BEEF-vdW on rescaled rev-vdW-DF2 geometries run on oxygen interstitial in the subsurface region of Rh(111), the most weakly bound atom of an adsorbed layer of 5.3 O atoms/nm² (3 per cell), with the others left on the surface, most stable site 2.15 to 4.3 Å deep (remark: the same calculation in rev-vdW-DF2 missed its lab check on pure metals) finished: energy difference ΔE with respect to O at the surface adsorption site = 2.88 eV
rev-vdW-DF2 run on oxygen interstitial in the subsurface region of Ru(0001), the most weakly bound atom of an adsorbed layer of 5.2 O atoms/nm² (3 per cell), with the others left on the surface, most stable site 2.15 to 4.3 Å deep (remark: this method missed its lab check on pure metals) finished: energy difference ΔE with respect to O at the surface adsorption site = 3.77 eV
r²SCAN+rVV10 on rescaled rev-vdW-DF2 geometries run on subsurface interstitial O under the Ni-terminated δ-Ni2Si(100) surface, axes b < a < c, the most weakly bound atom of an adsorbed layer of 5.7 O atoms/nm² (3 per cell), with the others left on the surface, most stable site up to 2.15 Å deep (remark: the same calculation in rev-vdW-DF2 missed its lab check on pure metals; reference state: metastable, as a structure with a displaced host atom lies lower) finished: energy difference ΔE with respect to O at the surface adsorption site = 1.19 eV
BEEF-vdW on rescaled rev-vdW-DF2 geometries run on subsurface interstitial O under the Al-terminated θ-CuAl2(001) surface, the most weakly bound atom of an adsorbed layer of 5.5 O atoms/nm² (4 per cell), with the others left on the surface, most stable site 2.15 to 4.3 Å deep (remark: the same calculation in rev-vdW-DF2 missed its lab check on pure metals) finished: energy difference ΔE with respect to O at the surface adsorption site = 1.15 eV
RPBE on rescaled rev-vdW-DF2 geometries run on interstitial O in the subsurface of Si-terminated C54-TiSi₂(111), axes a < b < c, the most weakly bound atom of an adsorbed layer of 4.4 O atoms/nm² (3 per cell), with the others left on the surface, most stable site 2.15 to 4.3 Å deep (remark: the same calculation in rev-vdW-DF2 missed its lab check on pure metals; the clean surface is partly reconstructed) finished: energy difference ΔE with respect to O at the surface adsorption site = 2.21 eV
rev-vdW-DF2 run on oxygen interstitial in the subsurface region of Cu(111), the most weakly bound atom of an adsorbed layer of 15.8 O atoms/nm² (8 per cell), with the others left on the surface, most stable site 2.15 to 4.3 Å deep (remark: this method missed its lab check on pure metals; metastable, as a structure with a displaced host atom lies over 1 eV lower; reference state: magnetic, but relaxed without spin; reference state: metastable, as a structure with a displaced host atom lies over 1 eV lower) finished: energy difference ΔE with respect to O at the surface adsorption site = -1.64 eV
RPBE on rescaled rev-vdW-DF2 geometries run on interstitial O in the subsurface of Al/Rh-terminated RhAl(110), the most weakly bound atom of an adsorbed layer of 10.6 O atoms/nm² (8 per cell), with the others left on the surface, most stable site 2.15 to 4.3 Å deep (remark: the same calculation in rev-vdW-DF2 missed its lab check on pure metals; the layer reconstructs the surface, and other reconstructions may be lower; a whole plane shifted sideways, so it may depend on the slab's size) finished: energy difference ΔE with respect to O at the surface adsorption site = 3.75 eV
RPBE on rescaled rev-vdW-DF2 geometries run on oxygen interstitial in the subsurface region of Ir(111), the most weakly bound atom of an adsorbed layer of 5.2 O atoms/nm² (3 per cell), with the others left on the surface, most stable site up to 2.15 Å deep (remark: the same calculation in rev-vdW-DF2 missed its lab check on pure metals) finished: energy difference ΔE with respect to O at the surface adsorption site = 2.87 eV
RPBE on rescaled rev-vdW-DF2 geometries run on interstitial O in the subsurface of Si-terminated Mo₃Si(110), the most weakly bound atom of an adsorbed layer of 4.4 O atoms/nm² (3 per cell), with the others left on the surface, most stable site 2.15 to 4.3 Å deep (remark: the same calculation in rev-vdW-DF2 missed its lab check on pure metals) finished: energy difference ΔE with respect to O at the surface adsorption site = 3.40 eV
r²SCAN+rVV10 on rescaled rev-vdW-DF2 geometries run on interstitial O in the subsurface of Ni/Si-terminated NiSi(111), axes b < a < c, the most weakly bound atom of an adsorbed layer of 5.2 O atoms/nm² (4 per cell), with the others left on the surface, most stable site up to 2.15 Å deep (remark: the same calculation in rev-vdW-DF2 missed its lab check on pure metals; the layer reconstructs the surface, and other reconstructions may be lower) finished: energy difference ΔE with respect to O at the surface adsorption site = 1.75 eV
BEEF-vdW on rescaled rev-vdW-DF2 geometries run on interstitial oxygen just below the silicon-terminated (112) surface of tetragonal MoSi₂, the most weakly bound atom of an adsorbed layer of 4.8 O atoms/nm² (4 per cell), with the others left on the surface, most stable site up to 2.15 Å deep (remark: the same calculation in rev-vdW-DF2 missed its lab check on pure metals) finished: energy difference ΔE with respect to O at the surface adsorption site = 2.36 eV